Al<sub>6</sub>O<sub>11</sub>Sr<sub>2</sub> (space group Pnnm, #58) by r²SCAN+rVV10 -> formation energy per atom -3.38 eV atom⁻¹
BaSrTa2O7 (space group Immm) by r2SCAN meta-GGA -> formation energy per atom -3.33 eV atom⁻¹
BaSbTe<sub>3</sub> (space group P2<sub>1</sub>2<sub>1</sub>2<sub>1</sub>, #19) by r2SCAN meta-GGA -> formation energy per atom -0.93 eV atom⁻¹
ReGe2 (space group C2/m) by r2SCAN meta-GGA -> formation energy per atom 0.03 eV atom⁻¹; vs expt.: ReGe2 (phase not stated): formation enthalpy -8.37 kJ/mol (vapor-tension measurements)
InSbTe<sub>2</sub> (space group R-3m, #166) by r²SCAN+rVV10 -> formation energy per atom -0.20 eV atom⁻¹
beta-hafnium molybdate (space group C2/c, #15) by r²SCANh -> formation energy per atom -2.53 eV atom⁻¹
Cd<sub>2</sub>MgSe<sub>4</sub>Zn (space group I-42m, #121) by r²SCAN+rVV10 -> formation energy per atom -0.92 eV atom⁻¹
ScCuIn2 (space group Cmcm) by GGA-PBEsol -> formation energy per atom -0.30 eV atom⁻¹
Li<sub>2</sub>O<sub>11</sub>V<sub>4</sub> (space group C2/m, #12) by r²SCAN+D4 -> formation energy per atom -2.51 eV atom⁻¹
NZr<sub>3</sub> (space group P6<sub>3</sub>22, #182) by r2SCAN meta-GGA -> formation energy per atom -1.04 eV atom⁻¹
Ca<sub>11</sub>Cu<sub>4</sub>In<sub>9</sub> (space group Cmmm, #65) by r2SCAN meta-GGA -> formation energy per atom -0.43 eV atom⁻¹
CdP4 (space group P21/c) by HSE06 hybrid DFT -> formation energy per atom -0.13 eV atom⁻¹
MgS<sub>2</sub>Zn (space group Pmn2<sub>1</sub>, #31) by r2SCAN meta-GGA -> formation energy per atom -1.30 eV atom⁻¹
GaO<sub>3</sub>Si (space group P-31m, #162) by r2SCAN meta-GGA -> formation energy per atom -2.27 eV atom⁻¹
Al<sub>3</sub>As<sub>4</sub>In (space group P-43m, #215) by r2SCAN meta-GGA -> formation energy per atom -0.56 eV atom⁻¹
aluminum vanadate (space group P-1, #2) by r2SCAN meta-GGA -> formation energy per atom -2.86 eV atom⁻¹
Rh<sub>7</sub>Ru<sub>3</sub> (space group C2/m, #12) by r2SCAN meta-GGA -> formation energy per atom 0.03 eV atom⁻¹
B<sub>2</sub>Nb<sub>3</sub> (space group P4/mbm, #127) by r2SCAN meta-GGA -> formation energy per atom -0.71 eV atom⁻¹
ZrTa3C4 (space group I4/mmm) by r2SCAN meta-GGA -> formation energy per atom -0.76 eV atom⁻¹
BaPtZn3 (space group Imma) by r2SCAN meta-GGA -> formation energy per atom -0.52 eV atom⁻¹
GeTeZr (space group P4/nmm, #129) by r²SCAN+D4 -> formation energy per atom -0.91 eV atom⁻¹
Al<sub>3</sub>Au<sub>2</sub>La (space group P6/mmm, #191) by r2SCAN meta-GGA -> formation energy per atom -0.71 eV atom⁻¹
Ir<sub>5</sub>Y<sub>6</sub> (space group C2/m, #12) by r²SCAN+rVV10 -> formation energy per atom -0.74 eV atom⁻¹
AgK<sub>2</sub>Sb (space group Cmcm, #63) by r2SCAN meta-GGA -> formation energy per atom -0.51 eV atom⁻¹
AlB<sub>6</sub>V<sub>2</sub> (space group P6/mmm, #191) by GGA-PBEsol -> formation energy per atom -0.52 eV atom⁻¹
Ca<sub>3</sub>O<sub>12</sub>RaTi<sub>4</sub> (space group P4/mmm, #123) by r²SCANh -> formation energy per atom -3.37 eV atom⁻¹
Li<sub>3</sub>Pd<sub>4</sub>Sb (space group Im-3m, #229) by r²SCAN+rVV10 -> formation energy per atom -0.56 eV atom⁻¹
GaIrY<sub>2</sub> (space group P2<sub>1</sub>/m, #11) by r2SCAN meta-GGA -> formation energy per atom -0.82 eV atom⁻¹
B<sub>5</sub>Bi<sub>3</sub>O<sub>12</sub> (space group Pnma, #62) by HSE06+D3 -> formation energy per atom -2.08 eV atom⁻¹
Sc8C4N (space group R-3m) by r2SCAN meta-GGA -> formation energy per atom -0.80 eV atom⁻¹
B<sub>2</sub>CrO<sub>6</sub>Sc (space group R-3, #148) by r²SCAN+U -> formation energy per atom -2.95 eV atom⁻¹
HfTi4Bi4 (space group I4/m) by GGA-PBEsol -> formation energy per atom -0.21 eV atom⁻¹